First-principles data

ωB97M-V/SMD//B3LYP-D4 with no outer waters gives [Zr(C2H4NO2)(OH)3(H2O)](aq) + C2H5NO2(aq) = [Zr(C2H4NO2)2(OH)2(H2O)](aq) + H2O (ligand, in any protonation state: glycinate) (remark: not checked against measurements, and ωB97M-V/SMD's mean absolute error on binding constants is 8.1 log units) a logarithm of the equilibrium constant (log_10 K) at 25 °C of 3.6 and a standard reaction free energy ΔG° at 25 °C of -20.4 kJ/mol.

HSE06 + Boltzmann transport with a constant relaxation time predicts that antiperovskite La3AlC (r2SCAN structure) (remark: the same calculation in r2SCAN missed its lab check on Hall coefficients for a constant mean free path) has a weak-field ordinary Hall coefficient at 295 K of 10.9 ×10⁻¹⁰ m³/C.

rev-vdW-DF2 predicts that a single carbon adatom on the clean tantalum-terminated (0001) surface of θ-TaN (remark: the same calculation in r2SCAN+rVV10 missed its lab check on barriers) has an activation energy for adatom hopping along the easiest direction of 0.570 eV.

LAK + Boltzmann transport with a constant relaxation time predicts that the magnesium rhodium phosphide Mg4Rh7P6 (Im-3m) (r2SCAN structure) (remark: the same calculation in r2SCAN missed its lab check on Hall coefficients for a constant mean free path) has a weak-field ordinary Hall coefficient at 295 K of 11.3 ×10⁻¹⁰ m³/C.

transition-state theory on r2SCAN+rVV10 gives the reaction Si-C + H2O → Si-OH + H-C of one molecule with one Si-C bond in amorphous SiOC (9 at.% C, no H, modeled as Si42C10O64) (at one 2.05 Å bond picked for a low transition state, with the attacked Si bonded to 2 O and 2 C, and the leaving C to 4 Si at angles of 100°, 101° and 113° to the bond) (remark: not checked against measurements; the glass is a bond-switching model; may be several orders of magnitude too high; no tunnelling or back reaction) a log10 rate coefficient (s⁻¹, molecule already at the bond, 25 °C) of -1.7 and a decadic logarithm of the rate in s⁻¹, normalised per bond, with the dissolved molecules in equilibrium with 1 bar of gas at 25 °C of -2.1.

B2GP-PLYP-D3(BJ)//ωB97X-D3(BJ) gives the gas-phase dissociation IrI3 → IrI2 + I (remark: not checked against measurements; includes a large, rough spin-orbit shift; a ground state's spin is unsure) an energy required to break the bond at T = 0 K of 1.81 eV.

r2SCAN meta-GGA gives the asymmetric 35.4° grain boundary (1 -4 1)/(-11 -4 5) (Σ27) in CsCl-type OsAl a largest Voronoi-vertex distance to the nearest nucleus of 2.33 angstrom.

PBE0-D3(BJ)//ωB97X-D3(BJ) gives gaseous Ge2 (name: digermanium) (remark: not checked against measurements) a vertical ionization energy of 7.54 eV, an adiabatic ionization energy of 7.52 eV, a vertical electron affinity EA_v of 1.86 eV, an adiabatic electron affinity (EA_a) of 1.86 eV and an anion VDE of 1.96 eV.